1. gaseous TaMeCl3⁻, triplet, anion of: trichloro(methyl)tantalum: ωB97X-D3(BJ) (remark: a ground state's spin is unsure) d(Ta–C) 2.187 Å, distance from the tantalum centre to a ligand chlorine atom 2.394 Å, narrowest C–Ta–Cl angle 105 degrees, largest C–Ta–Cl bond angle 110 degrees, Cl-Ta-Cl bond angle (min.) 111 degrees, largest chlorine–tantalum–chlorine bond angle 115 degrees
2. intermediate in the gas-phase formation of TaH(CH3)2Cl2 and AlH2(CH3) from Ta(CH3)3Cl2 and AlH3 via ligand exchange, singlet, with both the old and the new bonds: ωB97X-D3(BJ) Ta–C distance (bond broken in the reaction) 2.39 Å, Ta-C MBO (bond broken on reaction) 0.62, Al–H distance (bond broken in the reaction) 1.68 Å, Al-H MBO (bond broken on reaction) 0.40, Ta-H internuclear distance for the bond formed in going from reactants to products 1.90 Å, bond order (Mayer) of the Ta–H bond formed on going from reactants to products 0.50
3. gaseous Ta(tBu)Cl4: PBE0-D3(BJ) Ta-L bond length (L bound through C) 2.146 Å, shortest Ta-Cl bond in the coordination sphere of the central atom 2.294 Å, longest tantalum-chlorine distance from centre to ligand 2.320 Å, q_IAO of the central Ta 1.35 e, QTAIM charge on the central Ta 2.50 e
4. gaseous TaMeCl2, name: dichloro(methyl)tantalum: ωB97X-D3(BJ) (remark: a ground state's spin is unsure) d(Ta–C) 2.141 Å, distance from the tantalum centre to a ligand chlorine atom 2.290 Å, narrowest C–Ta–Cl angle 107 degrees, largest C–Ta–Cl bond angle 113 degrees, Cl–Ta–Cl interatomic angle 140 degrees
5. gaseous Ta(CF3)Cl4, name: tetrachloro(trifluoromethyl)tantalum: ωB97X-D3(BJ) d(Ta–C) 2.246 Å, shortest Ta–Cl bond length (central atom to ligand) 2.253 Å, maximum centre-to-ligand Ta–Cl distance 2.288 Å, narrowest C–Ta–Cl angle 82 degrees, largest C–Ta–Cl bond angle 124 degrees, Cl-Ta-Cl bond angle (min.) 94 degrees
6. gaseous TaMeF4: PBE0-D3(BJ) Ta-L bond length (L bound through C) 2.119 Å, shortest Ta-F bond in the coordination sphere of the central atom 1.850 Å, longest tantalum-fluorine distance from centre to ligand 1.876 Å, q_IAO of the central Ta 2.10 e, QTAIM charge on the central Ta 3.03 e
7. the transition state of the gas-phase insertion Ta(CH3)3Cl2 + SiH2 → Ta(SiH2CH3)(CH3)2Cl2, singlet path: ωB97X-D3(BJ) breaking tantalum–carbon bond distance 2.20 Å, MBO of the breaking Ta–C bond 0.97, Ta-Si distance (forming bond) 4.08 Å, Mayer bond order (MBO) of the Ta–Si bond being formed 0.04, Si-C distance (forming bond) 2.84 Å, Mayer bond order (MBO) of the Si–C bond being formed 0.13
8. gaseous TaMeCl2⁺, doublet, cation of: dichloro(methyl)tantalum: ωB97X-D3(BJ) d(Ta–C) 2.055 Å, distance from the tantalum centre to a ligand chlorine atom 2.209 Å, bond angle ∠(C–Ta–Cl) 114 degrees, Cl–Ta–Cl interatomic angle 122 degrees